{"compound": "alpha-uranium disilicide", "method": "MS2", "spin moment of uranium [μB]": 0.00}